First-principles data

Rh₅Cd [P4/mmm] / r2SCAN+rVV10 / E_form 0.0 eV per atom